formula  case  functional  remark  result
dissociation of SiCl<sub>2</sub>N(C(CH<sub>3</sub>)(NCH(CH<sub>3</sub>)<sub>2</sub>))(CH(CH<sub>3</sub>)<sub>2</sub>)* into iPr-amd* and SiCl<sub>2</sub>* on Si-terminated NiSi<sub>2</sub>(111)  iPr-amd: N,N'-diisopropylacetamidinate  harmonic transition-state theory on RPBE//rev-vdW-DF2  -  log10 of the forward rate coefficient in s⁻¹ at 200 °C 3.1; log10 of the forward rate coefficient in s⁻¹ at 300 °C 4.8; log10 of the forward rate coefficient in s⁻¹ at 400 °C 6.0; log10 of the reverse reaction rate per site in s⁻¹ at unit coverages and 300 °C 1.3
CNH* → CN* + H* on W(110)  -  harmonic transition-state theory on r2SCAN+rVV10//rev-vdW-DF2  the same calculation in rev-vdW-DF2 missed its lab check on barriers  log10 of the forward rate coefficient in s⁻¹ at 200 °C 3.5; log10 of the forward rate coefficient in s⁻¹ at 300 °C 5.2; log10 of the forward rate coefficient in s⁻¹ at 400 °C 6.4; log10 of the reverse reaction rate per site in s⁻¹ at unit coverages and 300 °C -4.0
elementary step Ru(cyclo[CCH<sub>2</sub>CH<sub>2</sub>CHCHCH<sub>2</sub>CH<sub>2</sub>CH])(CO)<sub>3</sub>(ads) → Ru(CO)<sub>3</sub>(ads) + cyclo[CCH<sub>2</sub>CH<sub>2</sub>CHCHCH<sub>2</sub>CH<sub>2</sub>CH](ads) on the Ru(0001) surface  -  harmonic transition-state theory on rev-vdW-DF2  this method missed its lab check on barriers; a ligand is bound by another atom than usual; the saddle is mainly another motion than the bond's breaking  log10 of the forward rate coefficient in s⁻¹ at 200 °C 11.8; log10 of the forward rate coefficient in s⁻¹ at 300 °C 11.9; log10 of the forward rate coefficient in s⁻¹ at 400 °C 12.0
scission of chemisorbed SiH<sub>2</sub>F into adsorbed SiH<sub>2</sub> and adsorbed F on CsCl-type RuSi(110) with Ru/Si termination  -  harmonic transition-state theory on optB88-vdW//rev-vdW-DF2  the same calculation in rev-vdW-DF2 missed its lab check on barriers  log10 of the forward rate coefficient in s⁻¹ at 200 °C 3.9; log10 of the forward rate coefficient in s⁻¹ at 300 °C 5.4; log10 of the forward rate coefficient in s⁻¹ at 400 °C 6.4; log10 of the reverse reaction rate per site in s⁻¹ at unit coverages and 300 °C 11.3
the reaction Ta(CH3)2* + H* → Ta(CH3)* + CH4* on N-terminated ε-TaN(10-11)  -  harmonic transition-state theory on RPBE//rev-vdW-DF2  the saddle is only one stage's, and another may be higher; DFT didn't follow the whole path  log10 of the forward rate constant in s⁻¹ at 200 °C, per site at unit coverages -4.6; log10 of the forward rate constant in s⁻¹ at 300 °C, per site at unit coverages -1.4; log10 of the forward rate constant in s⁻¹ at 400 °C, per site at unit coverages 0.9; log10 of the reverse reaction rate per site in s⁻¹ at unit coverages and 300 °C 4.0
HCOOH* → CHOH* + O* on Ni(111)  -  harmonic transition-state theory on RPBE//rev-vdW-DF2  -  log10 of the forward rate coefficient in s⁻¹ at 200 °C -2.8; log10 of the forward rate coefficient in s⁻¹ at 300 °C -0.2; log10 of the forward rate coefficient in s⁻¹ at 400 °C 1.6; log10 of the reverse reaction rate per site in s⁻¹ at unit coverages and 300 °C 4.1; log10 of the probability of reaction per surface impingement from the gas at 300 °C -16.4
CH<sub>3</sub>OH* dissociation into CH<sub>3</sub>* and OH* on Co(0001)  -  harmonic transition-state theory on rev-vdW-DF2  this method missed its lab check on barriers; the path may rise further; a lower path, on which other bonds change too, may exist; only an estimate, as no saddle converged  log10 of the forward rate coefficient in s⁻¹ at 200 °C 3.1; log10 of the forward rate coefficient in s⁻¹ at 300 °C 4.6; log10 of the forward rate coefficient in s⁻¹ at 400 °C 5.6; log10 of the reverse reaction rate per site in s⁻¹ at unit coverages and 300 °C -3.9; log10 of the probability of reaction per surface impingement from the gas at 300 °C -6.7
the reaction SiCl2OC(CH3)(CHC(CH3)(O))* → acac* + SiCl2* on Si-terminated MnP-type RhSi(011) (axes b < a < c)  acac: acetylacetonate  harmonic transition-state theory on r2SCAN+rVV10//rev-vdW-DF2  the same calculation in rev-vdW-DF2 missed its lab check on barriers; the saddle has no imaginary mode on a rigid slab  log10 of the forward rate coefficient in s⁻¹ at 200 °C 3.0; log10 of the forward rate coefficient in s⁻¹ at 300 °C 5.0; log10 of the forward rate coefficient in s⁻¹ at 400 °C 6.4; log10 of the reverse reaction rate per site in s⁻¹ at unit coverages and 300 °C 8.1
reaction Ti(N(CH3)2)(Cp)* → Ti(N(CH3)2)* + (Cp)* on Si-terminated C49-TiSi2(021) (axes a < c < b)  -  harmonic transition-state theory on r2SCAN+rVV10//rev-vdW-DF2  the same calculation in rev-vdW-DF2 missed its lab check on barriers  log10 of the forward rate coefficient in s⁻¹ at 200 °C -2.0; log10 of the forward rate coefficient in s⁻¹ at 300 °C 0.9; log10 of the forward rate coefficient in s⁻¹ at 400 °C 3.0; log10 of the reverse reaction rate per site in s⁻¹ at unit coverages and 300 °C 6.8
decomposition of adsorbed SiH<sub>3</sub>F to adsorbed SiH<sub>2</sub>F and adsorbed H on the silicon-terminated (10-11) face of hexagonal MoSi<sub>2</sub>  -  harmonic transition-state theory on optB88-vdW//rev-vdW-DF2  the same calculation in rev-vdW-DF2 missed its lab check on barriers; the saddle is mainly another motion than the bond's breaking  log10 of the forward rate coefficient in s⁻¹ at 200 °C 9.0; log10 of the forward rate coefficient in s⁻¹ at 300 °C 9.5; log10 of the forward rate coefficient in s⁻¹ at 400 °C 9.8; log10 of the probability of reaction per surface impingement from the gas at 300 °C -2.8
*AlF<sub>2</sub> → *AlF + *F on RuAl(100) (Al-terminated)  -  harmonic transition-state theory on RPBE//rev-vdW-DF2  -  log10 of the forward rate coefficient in s⁻¹ at 200 °C 7.5; log10 of the forward rate coefficient in s⁻¹ at 300 °C 8.5; log10 of the forward rate coefficient in s⁻¹ at 400 °C 9.1; log10 of the reverse reaction rate per site in s⁻¹ at unit coverages and 300 °C 10.1
elementary step CCHCHC(C)CHC* + * → CCHCHCCHC* + C* on Ir(111)  -  harmonic transition-state theory on optB88-vdW//rev-vdW-DF2  the same calculation in rev-vdW-DF2 missed its lab check on barriers; the saddle is mainly another motion than the bond's breaking  log10 of the forward rate coefficient in s⁻¹ at 200 °C -2.7; log10 of the forward rate coefficient in s⁻¹ at 300 °C 0.1; log10 of the forward rate coefficient in s⁻¹ at 400 °C 2.0; log10 of the reverse reaction rate per site in s⁻¹ at unit coverages and 300 °C -0.1
reaction SiH4* → SiH3* + H* on Ni-terminated δ-Ni2Si(100) (axes b < a < c) precovered with 1.9 (EtCp) per nm²  1.57 nm² cell  harmonic transition-state theory on optB88-vdW//rev-vdW-DF2  the same calculation in rev-vdW-DF2 missed its lab check on clean surfaces' barriers; it may split as it lands  log10 of the forward rate coefficient in s⁻¹ at 200 °C 11.8; log10 of the forward rate coefficient in s⁻¹ at 300 °C 12.1; log10 of the forward rate coefficient in s⁻¹ at 400 °C 12.3
CCHCHCCHCO* dissociation into CHCCHCHC* and CO* on Rh(211)  -  harmonic transition-state theory on rev-vdW-DF2  this method missed its lab check on barriers  log10 of the forward rate coefficient in s⁻¹ at 200 °C 7.8; log10 of the forward rate coefficient in s⁻¹ at 300 °C 8.9; log10 of the forward rate coefficient in s⁻¹ at 400 °C 9.6; log10 of the reverse reaction rate per site in s⁻¹ at unit coverages and 300 °C 0.5
reaction Ti(N(CH3)2)* → Ti(CH3NCH2)* + H* on Si/Ti-terminated Ti5Si3(0001)  -  harmonic transition-state theory on optB88-vdW//rev-vdW-DF2  the same calculation in rev-vdW-DF2 missed its lab check on barriers; the program warned about an electronic state  log10 of the forward rate coefficient in s⁻¹ at 200 °C 13.0; log10 of the forward rate coefficient in s⁻¹ at 300 °C 13.1; log10 of the forward rate coefficient in s⁻¹ at 400 °C 13.1; log10 of the reverse reaction rate per site in s⁻¹ at unit coverages and 300 °C -1.1
loss of one N atom from adsorbed HCN to the Al/Sc-terminated Al<sub>3</sub>Sc(111) surface, leaving CH* and N*  -  harmonic transition-state theory on r2SCAN+rVV10//rev-vdW-DF2  the same calculation in rev-vdW-DF2 missed its lab check on barriers  log10 of the forward rate coefficient in s⁻¹ at 200 °C 7.1; log10 of the forward rate coefficient in s⁻¹ at 300 °C 8.2; log10 of the forward rate coefficient in s⁻¹ at 400 °C 9.0; log10 of the reverse reaction rate per site in s⁻¹ at unit coverages and 300 °C 2.9; log10 of the probability of reaction per surface impingement from the gas at 300 °C 0.0
decomposition of adsorbed Mo(C<sub>6</sub>H<sub>6</sub>)(CO)<sub>3</sub> to adsorbed Mo(C<sub>6</sub>H<sub>6</sub>)(CO)<sub>2</sub> and adsorbed CO on Mo(110) with 11.4 preadsorbed O atoms per nm²  1.75 nm² cell  harmonic transition-state theory on optB88-vdW//rev-vdW-DF2  the same calculation in rev-vdW-DF2 missed its lab check on clean surfaces' barriers; the layer rearranges into a higher form than its reference, and a lower one may exist; the layer has a lower arrangement that the search missed  log10 of the forward rate coefficient in s⁻¹ at 200 °C 8.7; log10 of the forward rate coefficient in s⁻¹ at 300 °C 9.4; log10 of the forward rate coefficient in s⁻¹ at 400 °C 9.9; log10 of the reverse reaction rate per site in s⁻¹ at unit coverages and 300 °C 1.3
the reaction CHCCHCCH* → CHCCHCC* + H* on Al/Co-terminated CoAl(110)  -  harmonic transition-state theory on rev-vdW-DF2  this method missed its lab check on barriers  log10 of the forward rate coefficient in s⁻¹ at 200 °C 5.5; log10 of the forward rate coefficient in s⁻¹ at 300 °C 6.9; log10 of the forward rate coefficient in s⁻¹ at 400 °C 7.9; log10 of the reverse reaction rate per site in s⁻¹ at unit coverages and 300 °C 5.3
the reaction AlH(CH3O)* → AlH* + CH3O* on Al-terminated Al3Ta(110)  -  harmonic transition-state theory on optB88-vdW//rev-vdW-DF2  the same calculation in rev-vdW-DF2 missed its lab check on barriers; the saddle has no imaginary mode on a rigid slab  log10 of the forward rate coefficient in s⁻¹ at 200 °C 6.2; log10 of the forward rate coefficient in s⁻¹ at 300 °C 7.3; log10 of the forward rate coefficient in s⁻¹ at 400 °C 8.1; log10 of the reverse reaction rate per site in s⁻¹ at unit coverages and 300 °C 12.7
loss of one H atom from adsorbed CH<sub>4</sub> to the Al/Rh-terminated RhAl(110) surface, leaving CH<sub>3</sub>* and H*  -  harmonic transition-state theory on RPBE//rev-vdW-DF2  -  log10 of the forward rate coefficient in s⁻¹ at 200 °C 0.3; log10 of the forward rate coefficient in s⁻¹ at 300 °C 2.1; log10 of the forward rate coefficient in s⁻¹ at 400 °C 3.4; log10 of the reverse reaction rate per site in s⁻¹ at unit coverages and 300 °C 9.1; log10 of the probability of reaction per surface impingement from the gas at 300 °C -11.0
*NbI<sub>3</sub> → *NbI<sub>2</sub> + *I on NbSi<sub>2</sub>(10-12) (Si-terminated)  -  harmonic transition-state theory on r2SCAN+rVV10//rev-vdW-DF2  the same calculation in rev-vdW-DF2 missed its lab check on barriers; the surface itself rearranges  log10 of the forward rate coefficient in s⁻¹ at 200 °C 8.3; log10 of the forward rate coefficient in s⁻¹ at 300 °C 9.1; log10 of the forward rate coefficient in s⁻¹ at 400 °C 9.6; log10 of the reverse reaction rate per site in s⁻¹ at unit coverages and 300 °C 8.1
the reaction CH3C* → CH3* + C* on Ni/Si-terminated NiSi(111)  -  harmonic transition-state theory on rev-vdW-DF2  this method missed its lab check on barriers  log10 of the forward rate coefficient in s⁻¹ at 200 °C -9.6; log10 of the forward rate coefficient in s⁻¹ at 300 °C -5.6; log10 of the forward rate coefficient in s⁻¹ at 400 °C -2.9
Cl-transfer step from adsorbed SiClCH3 to the Cu(111) surface, SiClCH3* → SiCH3* + Cl*  -  harmonic transition-state theory on RPBE//rev-vdW-DF2  -  log10 of the forward rate coefficient in s⁻¹ at 200 °C 7.9; log10 of the forward rate coefficient in s⁻¹ at 300 °C 8.7; log10 of the forward rate coefficient in s⁻¹ at 400 °C 9.3; log10 of the reverse reaction rate per site in s⁻¹ at unit coverages and 300 °C 9.7
*Al(CH<sub>3</sub>)<sub>3</sub>I → *Al(CH<sub>3</sub>)<sub>3</sub> + *I on Al<sub>3</sub>Ti(110) (Al-terminated)  -  harmonic transition-state theory on rev-vdW-DF2  this method missed its lab check on barriers; only an estimate, as no saddle converged  log10 of the forward rate coefficient in s⁻¹ at 200 °C 11.9; log10 of the forward rate coefficient in s⁻¹ at 300 °C 12.2; log10 of the forward rate coefficient in s⁻¹ at 400 °C 12.4; log10 of the reverse reaction rate per site in s⁻¹ at unit coverages and 300 °C 9.8
cyclo[CH(SiH<sub>3</sub>)CHCHCHCH]* → Cp(ads) + SiH<sub>3</sub>* on the Si-terminated (110) surface of Mo<sub>3</sub>Si  -  harmonic transition-state theory on RPBE//rev-vdW-DF2  -  log10 of the forward rate coefficient in s⁻¹ at 200 °C 10.3; log10 of the forward rate coefficient in s⁻¹ at 300 °C 10.9; log10 of the forward rate coefficient in s⁻¹ at 400 °C 11.4; log10 of the reverse reaction rate per site in s⁻¹ at unit coverages and 300 °C 8.8; log10 of the probability of reaction per surface impingement from the gas at 300 °C -2.8
the reaction Ti(Cp)* → Ti(cyclo[CCHCHCHCH])* + H* on N/Ti-terminated TiN(100)  -  harmonic transition-state theory on optB88-vdW//rev-vdW-DF2  the same calculation in rev-vdW-DF2 missed its lab check on barriers  log10 of the forward rate coefficient in s⁻¹ at 200 °C -2.4; log10 of the forward rate coefficient in s⁻¹ at 300 °C 0.1; log10 of the forward rate coefficient in s⁻¹ at 400 °C 1.9; log10 of the reverse reaction rate per site in s⁻¹ at unit coverages and 300 °C 7.0
reaction Ir(C2H4)2(Cp)* → Ir(cyclo[CCHCHCHCH])(C2H4)2* + H* on Si-terminated IrSi(011) (axes b < a < c)  -  harmonic transition-state theory on r2SCAN+rVV10//rev-vdW-DF2  the same calculation in rev-vdW-DF2 missed its lab check on barriers; an adsorbed state has a lower form, perhaps behind a barrier  log10 of the forward rate coefficient in s⁻¹ at 200 °C 7.9; log10 of the forward rate coefficient in s⁻¹ at 300 °C 8.6; log10 of the forward rate coefficient in s⁻¹ at 400 °C 9.2
I atom transfer from adsorbed AlH(CH<sub>3</sub>)<sub>2</sub>I to the Al-terminated θ-CuAl<sub>2</sub>(001) surface, leaving AlH(CH<sub>3</sub>)<sub>2</sub>*  -  harmonic transition-state theory on rev-vdW-DF2  this method missed its lab check on barriers  log10 of the forward rate coefficient in s⁻¹ at 200 °C 12.3; log10 of the forward rate coefficient in s⁻¹ at 300 °C 12.3; log10 of the forward rate coefficient in s⁻¹ at 400 °C 12.2; log10 of the reverse reaction rate per site in s⁻¹ at unit coverages and 300 °C 11.6
conversion of surface-bound cyclo[CH(SiCl<sub>3</sub>)CHCHCHCH] to surface-bound cyclo[CH(SiCl<sub>2</sub>)CHCHCHCH] and one chlorine adatom on the scandium/silicon-terminated (010) face of ScSi (cell edges c < a < b)  -  harmonic transition-state theory on rev-vdW-DF2  this method missed its lab check on barriers  log10 of the forward rate coefficient in s⁻¹ at 200 °C 9.5; log10 of the forward rate coefficient in s⁻¹ at 300 °C 9.9; log10 of the forward rate coefficient in s⁻¹ at 400 °C 10.3; log10 of the probability of reaction per surface impingement from the gas at 300 °C 0.0
reaction Al(CH3CH(CH2)CH3)3* → Al(CH3CH(CH2)CH3)2* + CH3CH(CH2)CH3* on Al-terminated γ-TiAl(110)  -  harmonic transition-state theory on rev-vdW-DF2  this method missed its lab check on barriers  log10 of the forward rate coefficient in s⁻¹ at 200 °C 12.8; log10 of the forward rate coefficient in s⁻¹ at 300 °C 12.9; log10 of the forward rate coefficient in s⁻¹ at 400 °C 12.9; log10 of the reverse reaction rate per site in s⁻¹ at unit coverages and 300 °C 8.0; log10 of the probability of reaction per surface impingement from the gas at 300 °C 0.0
reaction Al(CH3CH(CH2)CH3)3* + Ni(tmeda)Cl2* → Al(CH3CH(CH2)CH3)3Cl* + Ni(tmeda)Cl* on Al/Ni-terminated NiAl(110)  tmeda: tetramethylethylenediamine  harmonic transition-state theory on r2SCAN+rVV10//rev-vdW-DF2  the same calculation in rev-vdW-DF2 missed its lab check on barriers; only an estimate, as no saddle converged  log10 of the forward rate constant in s⁻¹ at 200 °C, per site at unit coverages 5.2; log10 of the forward rate constant in s⁻¹ at 300 °C, per site at unit coverages 6.2; log10 of the forward rate constant in s⁻¹ at 400 °C, per site at unit coverages 7.0; log10 of the reverse reaction rate per site in s⁻¹ at unit coverages and 300 °C 3.1
SiH<sub>3</sub>I(a) → SiH<sub>3</sub>(a) + I(a) on the Si-terminated (112) face of the tetragonal polymorph of WSi<sub>2</sub>  -  harmonic transition-state theory on RPBE//rev-vdW-DF2  the reactant is unbound in this method, so this means little  log10 of the forward rate coefficient in s⁻¹ at 200 °C 9.8; log10 of the forward rate coefficient in s⁻¹ at 300 °C 10.1; log10 of the forward rate coefficient in s⁻¹ at 400 °C 10.4